First-principles data

formula; space group; case; functional; remark; result
ordered Sn0.5Ge0.5S2; Cmmm; -; r²SCAN; -; "density 4.081 g/cc; average nearest-neighbor distance 2.433 angstrom; unit-cell parameter a 8.461 angstrom; unit-cell parameter b 8.481 angstrom; c 3.624 angstrom; average S-site bond length (3 nearest neighbors) 2.493 angstrom"
ordered Cd0.5Hg0.5Te; P-4m2; at 2 GPa; GGA-PBEsol; -; volumetric change -4.224 %
NaAg3Cr2O6; Pc; -; r²SCAN; -; maximum site-projected spin moment 2.680 Bohr magnetons
CSiO4; P-6m2; -; GGA-PBEsol; -; ΔE_f -1.71 eV atom⁻¹
GeSi7; Pm; -2.4% uniaxial strain along [001]; Tersoff (force field); without LO-TO splitting; highest-frequency Γ mode without LO–TO splitting 543 cm^-1
Be3Zn3SSe5; P3m1; -; HSE06; -; calculated minimum direct energy gap 3.267 eV
TaNbO5; P2/m; -; GGA-PBEsol; doubtful; m_h* (harmonic average over directions) 4.059 m₀
MoReSe4; -; atomically thin sheet, -1.5% biaxial strain in its plane; GGA-PBEsol; -; work function 4.30 eV